Computed values

r2SCAN meta-GGA gives Mg2HfTi3O10 in Cm (remark: doubtful) an orientationally averaged effective hole mass (harmonic average) of 1.103 m₀.
r2SCAN meta-GGA gives CdSnCl6 in R-3 (remark: doubtful) an orientationally averaged effective hole mass (harmonic average) of 2.110 m₀.
DFT (PBEsol) gives ScAg2InO4 in P-3m1 an orientationally averaged effective hole mass (harmonic average) of 0.694 m₀, a Voigt–Reuss–Hill shear modulus of 35.78 GPa, an aggregate Young's modulus Y (VRH) of 98.36 GPa, an elastic constant C11 of 190.3 GPa and an elastic constant C12 of 71.55 GPa.
MS2 predicts that Pb5SnS4Se2 in P-3m1 (remark: doubtful: the gap is so narrow that the bands may be inverted) has an orientationally averaged effective hole mass (harmonic average) of 0.112 m₀.
vdW-DF2 gives an ultrathin sheet of MgS2C2O6F6 in R-3 (2 layers) (remark: doubtful) an orientationally averaged effective hole mass (harmonic average) of 6.329 m₀.
r2SCAN meta-GGA gives BeHg3S4 in I-42m an orientationally averaged effective hole mass (harmonic average) of 0.239 m₀.
r2SCAN meta-GGA gives Cd4ZrTiO8 in P2221 an orientationally averaged effective hole mass (harmonic average) of 1.604 m₀, a 50th-percentile optical transition energy of 6.998 eV and a mixing enthalpy with respect to P4322 Cd2TiO4 and P4322 Cd2ZrO4 of 4.260 meV atom⁻¹.
EV93 gives SnSi3O8 in P3m1 (remark: doubtful) an orientationally averaged effective hole mass (harmonic average) of 2.309 m₀.
r2SCAN meta-GGA predicts that ZnCd2Te3 in Cmc2_1 has an orientationally averaged effective hole mass (harmonic average) of 0.256 m₀.
rVV10 predicts that a sheet of CaO4Cl2 in Ccce (1 layer) (remark: doubtful) has an orientationally averaged effective hole mass (harmonic average) of 4.271 m₀.
DFT (PBEsol) predicts that In2TeS in Pmn2_1 has an orientationally averaged effective hole mass (harmonic average) of 0.428 m₀, a Voigt–Reuss–Hill shear modulus of 17.81 GPa, an aggregate Young's modulus Y (VRH) of 44.51 GPa, a highest Γ-point phonon frequency of the simulation cell of 282.9 cm⁻¹, a Hill-averaged Poisson ratio of 0.250 and a vL (polycrystal) of 3.006 km/s.
WC gives AlAsS4 in I-4 (remark: doubtful) an orientationally averaged effective hole mass (harmonic average) of 1.330 m₀.